First-principles data

Ta4WCr in P4/mmm by HSEsol -> electronic DOS in a window of about ±0.2 eV centered on the Fermi energy 0.824 states/eV per atom